| crystal | case | method | remark | intensity-weighted mean harmonic frequency [1/cm] | ν̃_harm with H replaced by ²H [1/cm] |
|---|---|---|---|---|---|
| α-cristobalite SiO2(101) surface with 4.9 single silanol groups per nm² | band of the symmetric N-C stretch of CH3 bonded to N (2 modes per cell) at the reacting site after the step O-SiMe3* + ZrCp(NMe2)3 → O-Zr(C5H5)(NMe2)2* + SiMe3(NMe2) (earlier: SiMe3(NMe2) binds at O-H and loses NMe2 as HNMe2), 1.6 nm² surface cell | r2SCAN+rVV10 | such values missed their lab check in r2SCAN+rVV10; the product may have lower forms | 939 | 828 |